DFT results

According to HSE12, W at the Ti position (W_Ti) in tetragonal TiNb2Ga4 intermetallic (I4/mmm) (1 in 4) has a density of states within about 0.4 eV of the Fermi energy of 0.310 states/eV per atom.
At the r2SCAN level, neutral O in an interstitial position (O_i) in tetragonal MgPt2Ni intermetallic (P4/mmm) (32-atom cell, from the pure elements) shows a formation enthalpy of 1.89 eV.
At the PBEsol level, a (10-10)-oriented surface of hexagonal UCoSn intermetallic (P-62m) (6.0 Å film) (remark: doubtful: differences from other cells or methods may come from unequal k-meshes, smearings or other settings) shows a largest on-site spin moment of 1.929 μ_B.
According to HSE06, Cu at the Co position (Cu_Co) in hexagonal cesium cobalt chloride (CsCoCl3) (P6_3/mmc) (25% Cu) has a total magnetic moment per cell of 10 μ_B and a largest on-site spin moment of 2.647 μ_B.
At the TM level, Cr at the Fe position (Cr_Fe) in tetragonal palladium iron chloride (PdFeCl4) (I-4) (1 in 4) shows a substitutional energy of 0.05 eV.
According to LAK, a neutral Au monovacancy (V_Au) (next to 6 Sb) in cubic Au4GeSb3 (Pm-3m) (32-atom cell) has a density of states within about 0.4 eV of the Fermi energy of 0.426 states/eV per atom.
At the MS-PBEl level, a neutral Ni monovacancy (V_Ni) (site 1 of 3) in orthorhombic CoNi3Cu2Al6 intermetallic (Amm2) (24-atom cell) shows a density of states within about 0.4 eV of the Fermi energy of 0.381 states/eV per atom.
At the rev-vdW-DF2 level, a neutral Nb vacancy in WNbS4 (P-6m2) (24-atom cell) shows a density of states within about 0.4 eV of the Fermi energy of 0.279 states/eV per atom.
According to HSE06, a neutral S vacancy (site 4 of 4) in In3Ga3S8 (Imm2) (28-atom cell, from the pure elements) (remark: doubtful: it includes the strain energy of another functional's geometry) has a formation enthalpy of 1.35 eV.
According to HSE06, MnP-type RhSb (remark: doubtful: it includes the strain energy of another functional's geometry) has a formation enthalpy of -0.72 eV/atom.
According to SevenNet-0 (machine-learned potential), a (1 0 1)-oriented surface of tetragonal BaCaPb intermetallic (P4/nmm) (8.9 Å film) has a surface energy of 0.51 J m-2.
According to LDA, trigonal BeHSbSr (P3m1) has a reciprocal of the direction-averaged inverse hole effective mass of 0.998 m₀.
According to r2SCAN, neutral antisite Al on the In sublattice (Al_In) (site 2 of 5) in monoclinic Al3In5P7Sb (Pm) (32-atom cell, from the pure elements) has a formation enthalpy of -0.71 eV.
According to SevenNet-l3i5 (machine-learned potential), ScMnPt2 (I4/mmm) has an atomic volume of 16.1 Å³/atom.
At the rev-vdW-DF2 level, orthorhombic ordered Nb3Se0.5S1.5 (Amm2) shows a density of states within about 0.4 eV of the Fermi energy of 0.549 states/eV per atom and a mixing energy relative to Nb3Se2 and Nb3S2 in the I4/mmm structure of 3.283 meV/atom.
At the HSE06 level, tetragonal calcium yttrium palladium silicide (CaYPd5Si2) (P4/mmm) shows a density of states within about 0.4 eV of the Fermi energy of 0.377 states/eV per atom.
According to LDA, monoclinic AgCrFO3 (C2/m) has a calculated widest DOS gap near the Fermi level E_F of 1.390 eV and a calculated HOMO-LUMO gap of 1.390 eV.
At the r2SCAN level, a neutral I monovacancy (V_I) (site 2 of 2) in rhombohedral potassium sodium scandium iodide (KNa2ScI6) (R3) (30-atom cell) shows a calculated widest DOS gap near the Fermi level E_F of 2.860 eV and a calculated HOMO-LUMO gap of 0.000 eV.
At the PET-MAD-S 1.6 (machine-learned potential) level, a (11-20)-oriented surface of hexagonal lead sulfide (PbS) (P6_3/mmc) (6.1 Å film) shows a surface energy of 0.59 J m-2.
At the HISS level, a thin film exposing the (10-11) face of Ta6Al7 intermetallic (about 13 Å thick, with Si for the outermost Al) shows a calculated electronic band gap of 0.00 eV.
According to BLYP, neutral interstitial Ba (Ba_i) in monoclinic barium strontium calcium selenide (Ba2SrCaSe4) (P2/m) (32-atom cell) (remark: doubtful: a missing or small moment may come from starting with too little spin, or none) has a total magnetic moment per cell of 0.000 μ_B and a largest on-site spin moment of 0.000 μ_B.
According to SOGGA, Mg at the Zn position (Mg_Zn) (12-fold site) in monoclinic YPd4Zn8 intermetallic (C2/m) (1 in 16) has a density of states within about 0.4 eV of the Fermi energy of 0.444 states/eV per atom.
At the r2SCAN+D3(BJ)-ATM level, Hf at the Ta position (Hf_Ta) in cubic TiTaMoRu intermetallic (F-43m) (1 in 8) shows a substitutional energy of 0.29 eV.
According to PBEsol, orthorhombic Hf3Mo2Pd intermetallic (Cmmm) has a lowest optical phonon frequency at Γ (imaginary shown as negative) of 86.16 cm-1.
According to r2SCAN, a (1 0 0)-oriented surface of monoclinic iridium bismuth antimonide (IrBiSb) (P2_1/c) (18.3 Å film) has a surface energy of 0.90 J m-2.
At the PET-OMAD-S+D3(BJ) (machine-learned potential) level, a neutral In monovacancy (V_In) (site 2 of 5) in trigonal indium gallium selenide (In5GaSe6) (P3m1) (36-atom cell, from the pure elements) shows a formation enthalpy of 2.13 eV.
According to HSE06, monoclinic C4Hf5N(1 0 0) surface (C2/m) (9.4 Å film) has a calculated electronic band gap of 0.00 eV.
According to LDA, Sr substituting for Y in KYIn2Cl6 (R3) (1 in 4) (remark: doubtful: it includes the strain energy of another functional's geometry) has a substitutional energy of 1.38 eV.
According to vdW-DF2, a neutral S monovacancy (V_S) (site 4 of 5) in trigonal tin platinum sulfide (Sn4PtS10) (P-3m1) (45-atom cell, from the pure elements) (remark: doubtful: it includes the strain energy of another functional's geometry) has a formation enthalpy of 0.94 eV.
At the LDA level, C at the N position (C_N) (next to 2 Ga, 3 Sc and 1 Y) in monoclinic yttrium scandium gallium nitride (Y3Sc2GaN6) (Cm) (1 in 18) (remark: doubtful: it includes the strain energy of another functional's geometry) shows a substitutional energy of 3.85 eV.
At the LDA level, a freestanding sheet of monoclinic AsCoO4 (C2/m) (4 layers) (remark: doubtful) shows a reciprocal of the direction-averaged inverse hole effective mass of 4.023 m₀.
At the HSE03 level, neutral O in an interstitial position (O_i) in monoclinic Nb10Mo intermetallic (C2/m) (33-atom cell) shows a density of states within about 0.4 eV of the Fermi energy of 0.980 states/eV per atom.